Computed values

At the hybrid DFT (HSE06) level, neutral Ti on the Sn site (Ti_Sn) in Cu1 Sn1 Ti2 (space group P4/mmm, #123) (vs. pure elements, 32 atoms/cell) (remark: doubtful: it includes the strain energy of another functional's geometry) shows a defect formation energy of 1.97 eV.